First-principles data

Q: What does DFT-PBE give for As1 Na3 Se4 (P4̄2₁c, No. 114) (remark: doubtful)?
A: The wavenumber of the lowest-lying optical phonon at the Brillouin zone centre (negative if imaginary) is 18.80 cm-1.

Q: What does PBE+D3(BJ) give for Bi1 I6 Sb1 (R3, No. 146)?
A: The wavenumber of the lowest-lying optical phonon at the Brillouin zone centre (negative if imaginary) is 35.23 cm-1.

Task: estimate the SevenNet-l3i5 (machine-learned potential) result for Mn1 V2 (P3̄m1, No. 164).
Answer: wavenumber of the lowest-lying optical phonon at the Brillouin zone centre (negative if imaginary) 94.76 cm-1

Task: estimate the PET-OMat-S (machine-learned potential) result for B1 Fe1 Ni1 (Ima2, No. 46).
Answer: wavenumber of the lowest-lying optical phonon at the Brillouin zone centre (negative if imaginary) 89.49 cm-1

Task: estimate the DFT-PBE result for C2 Si3 Sn1 (P3m1, No. 156).
Answer: wavenumber of the lowest-lying optical phonon at the Brillouin zone centre (negative if imaginary) 81.26 cm-1

Task: estimate the DFT-PBEsol result for Cl3 In4 N3 (Cm, No. 8).
Answer: wavenumber of the lowest-lying optical phonon at the Brillouin zone centre (negative if imaginary) 39.67 cm-1

Task: estimate the MACE-MPA-0 (machine-learned potential) result for Ag4 Bi2 Ca1 (R3̄m, No. 166).
Answer: wavenumber of the lowest-lying optical phonon at the Brillouin zone centre (negative if imaginary) 33.39 cm-1

Task: estimate the DFT (LDA) result for C1 Ge1 Sn2 (R3m, No. 160).
Answer: wavenumber of the lowest-lying optical phonon at the Brillouin zone centre (negative if imaginary) 60.64 cm-1

Task: estimate the PET-OMat-S (machine-learned potential) result for C2 Si1 W1 (P3m1, No. 156).
Answer: wavenumber of the lowest-lying optical phonon at the Brillouin zone centre (negative if imaginary) 147.9 cm-1

Q: What does SevenNet-0 (machine-learned potential) give for Ge1 Si3 W2 (Cmmm, No. 65)?
A: The wavenumber of the lowest-lying optical phonon at the Brillouin zone centre (negative if imaginary) is 56.81 cm-1.

Q: What does vdW-DF-cx give for Ag1 Al2 Cu1 O4 (P6̄m2, No. 187)?
A: The wavenumber of the lowest-lying optical phonon at the Brillouin zone centre (negative if imaginary) is 38.09 cm-1.